Compound; Space group; Case; Functional; Remark; Result
Ti5Si3; P6_3/mcm, no. 193; Li substituting for Ti, lowest-energy inequivalent site, rich limits bounded by the elemental phases or spontaneous vacancy formation, competing compounds not considered; r2SCAN meta-GGA; not checked against measurements; "solution energy of Li under Ti-rich conditions, relative to bulk Li 1.54 eV; solution energy of Li under Si-rich conditions, relative to bulk Li 0.23 eV"
interstitial Sb in amorphous TaN; -; largest-void insertion with ionic relaxation, mean of the per-site values; PBEsol on r²SCAN geometries; "not checked against measurements; a learned potential made the glass"; incorporation energy with respect to bulk Sb 1.48 eV
densified amorphous SiO2; -; one N2 molecule, at one cell's lowest site, centred 2.56 Å from the nearest atom of the undisturbed glass, closest contact N to O 2.74 Å; r²SCAN+rVV10; "not checked against measurements; the glass is a bond-switching model"; "solution energy (relative to the free gas, negative if bound) -0.02 eV; ZPE correction to the solution energy 0.05 eV"
WSi2; I4/mmm; Au on Si's site; PBEsol on r²SCAN geometries; "not checked against measurements; may not be converged with the cell's size"; dissolution energy of Au with elemental bulk Au and Si as reference states 2.55 eV
NbN; P-6m2, no. 187; Ru substituting for Nb, chemical potentials bounded by the elemental phases or spontaneous vacancy formation, competing compounds not considered; PBEsol on r²SCAN geometries; not checked against measurements; "solution energy of Ru under Nb-rich conditions, relative to bulk Ru 3.72 eV; solution energy of Ru under N-rich conditions, relative to bulk Ru 1.06 eV"
glassy phosphosilicate network of composition Si32P4O74 with 0.125 P atoms per Si; -; one H2 molecule, lowest-energy solute site in one amorphous cell, centred 2.97 Å from the nearest atom of the solute-free host, minimum solute–host separation r(H–O) = 2.61 Å; rev-vdW-DF2 on r²SCAN+rVV10 geometries; "not checked against measurements; the glass is a bond-switching model"; solution energy (relative to the free gas, negative if bound) -0.12 eV
interstitial Li in amorphous LaAlO3; -; q = +1, midgap Fermi level, mean over the most stable site in each supercell; HSE06 on r²SCAN geometries; "not checked against measurements; a learned potential made the glass"; solution energy (atomic Li reference) -3.51 eV
an extra Rb atom in amorphous Al2O3; -; charge +1, Fermi level at mid-gap, mean over cells' lowest sites; HSE06 on r²SCAN geometries; "not checked against measurements; a learned potential made the glass"; solution energy (atomic Rb reference) -1.40 eV
interstitial Ga in amorphous SiO2; -; q = +1, midgap Fermi level, mean over the most stable site in each supercell; PBEsol on r²SCAN geometries; "not checked against measurements; a learned potential made the glass"; "incorporation energy with respect to bulk Ga 0.98 eV; solution energy (atomic Ga reference) -2.09 eV"
TaN; P-6m2, no. 187; Cu substituting for Ta, chemical potentials bounded by the elemental phases or spontaneous vacancy formation, competing compounds not considered; r2SCAN meta-GGA; not checked against measurements; "solution energy of Cu under Ta-rich conditions, relative to bulk Cu 4.19 eV; solution energy of Cu under N-rich conditions, relative to bulk Cu 1.54 eV"
organosilicate glass (SiCOH) with one methyl group to three Si (modelled as Si30C10O55H30); -; one CH4 molecule, at one cell's lowest site, centred 3.06 Å from the nearest atom of the undisturbed glass, closest contact H to H 2.83 Å; r²SCAN on r²SCAN+rVV10 geometries; "not checked against measurements; the glass is a bond-switching model"; solution energy (relative to the free gas, negative if bound) -0.10 eV
CuAl2; I4/mcm, no. 140; Cl interstitial, lowest-energy site, Cl coordinated by 4 Al, Cl from HCl with H2 released; r²SCAN+rVV10 on rescaled r²SCAN geometries; not checked against measurements; "energy of solution ΔE_sol (ZPE not included) 2.06 eV; impurity solution energy after r2SCAN zero-point correction 2.05 eV"
interstitial Rh in amorphous HfSiO4; -; q = +3, midgap Fermi level, mean over the most stable site in each supercell; r2SCAN meta-GGA; "not checked against measurements; a learned potential made the glass"; "incorporation energy with respect to bulk Rh 4.50 eV; solution energy (atomic Rh reference) -0.91 eV"
Ti2AlC; P6_3/mmc, no. 194; H bound to the Ti vacancy, H–Ti coordination number 3, V_Ti rearranged to V_Al + Al_Ti, vacancy E_f included, reference states: H2(g) and elemental Ti; PBEsol on rescaled r²SCAN geometries; not checked against measurements; "energy of solution ΔE_sol (ZPE not included) 3.38 eV; impurity solution energy after r2SCAN zero-point correction 3.45 eV"
Mo; Im-3m, no. 229; N interstitial, ground-state configuration, N adjacent to 6 Mo, N2 gas as the N reservoir; PBEsol on rescaled r²SCAN geometries; the same calculation in r2SCAN missed its lab check on heats of solution; "energy of solution ΔE_sol (ZPE not included) 0.29 eV; impurity solution energy after r2SCAN zero-point correction 0.31 eV"
V; Im-3m, no. 229; C interstitial, lowest-energy site, C coordinated by 6 V, relative to C in diamond; RPBE on rescaled r²SCAN geometries; "the same calculation in r2SCAN missed its lab check on heats of solution; run without spin, though r2SCAN would give the crystal moments"; energy of solution ΔE_sol (ZPE not included) -1.03 eV
hydrogenated amorphous silicon, with 10% H (modelled as H12Si108); -; one H2O molecule, at one cell's lowest site, centred 2.54 Å from the nearest atom of the undisturbed glass, closest contact H to H 1.83 Å; r²SCAN on r²SCAN+rVV10 geometries; "not checked against measurements; a learned potential made the glass; for the intact gas, which may also react with the glass"; solution energy (relative to the free gas, negative if bound) -0.35 eV
Ir; Fm-3m, no. 225; Cl at a vacancy trap site, Cl coordinated by 9 Ir, vacancy formation energy included, Cl from HCl releasing H2; RPBE on rescaled r²SCAN geometries; not checked against measurements; "energy of solution ΔE_sol (ZPE not included) 5.40 eV; impurity solution energy after r2SCAN zero-point correction 5.39 eV"
hydrogenated amorphous SiCN with 39 atomic percent hydrogen (simulated as Si36N22C28H54); -; one CH4 molecule, energetically preferred site in one glass model, centered 2.88 Å from the nearest atom of the unperturbed network, closest approach H–H at 2.37 Å; r²SCAN+rVV10; "not checked against measurements; the glass is a bond-switching model"; "solution energy (relative to the free gas, negative if bound) -0.36 eV; ZPE correction to the solution energy 0.03 eV"
amorphous Si2N2O; -; one triplet O2 molecule, at one cell's lowest site, centred 2.42 Å from the nearest atom of the undisturbed glass, closest contact O to O 2.54 Å; PBE0-D3(BJ) on r²SCAN+rVV10 geometries; "not checked against measurements; a learned potential made the glass; the search can miss sites where the gas takes an electron or reacts"; solution energy (relative to the free gas, negative if bound) 0.50 eV
interstitial Mo in amorphous Ta50C25N25; -; largest-void insertion with ionic relaxation, mean of the per-site values; PBEsol on r²SCAN geometries; "not checked against measurements; a learned potential made the glass; the glass settled further at some sites"; incorporation energy with respect to bulk Mo -0.13 eV
Ta2AlC; P63/mmc; interstitial Ru; RPBE on r²SCAN geometries; not checked against measurements; E_sol(Ru) vs. bulk Ru 1.36 eV
W2C; P-31m, no. 162; Co substituting for W; r2SCAN meta-GGA; not checked against measurements; dissolution energy of Co with elemental bulk Co and W as reference states 0.75 eV
extra Cs atom in fluorosilicate glass (SiOF) with 7% F; -; q = +1, midgap Fermi level, mean over the most stable site in each supercell; r2SCAN meta-GGA; "not checked against measurements; the glass is a bond-switching model"; "incorporation energy with respect to bulk Cs -2.86 eV; solution energy (atomic Cs reference) -3.53 eV"